With LDA, we obtain for Pr2CoAl4Si2 [#139] (compare: mixture) (remark: 4f levels left out) a computed E_g (LDA) of 0.00 eV.